Calculated properties

compound, space group, theory, median of the optical transition energies [eV]
double perovskite strontium aluminum tantalate, Fm-3m, mBJ, 10.75